Ti₂MnPt₂CuAl₂ (space group No. 115)
functional: rev-vdW-DF2
atomic volume: 14.0 A^3/atom

PtZr2S3Se3 (space group R3)
functional: rev-vdW-DF2
atomic volume: 22.8 A^3/atom

Zr₂Rh₄NiPd (space group No. 65)
functional: MACE-MPA-0 (machine-learned potential)
atomic volume: 15.5 A^3/atom

La₄RuAg₂ (space group No. 12), at 6 GPa
functional: HSEsol+SOC
atomic volume: 23.9 A^3/atom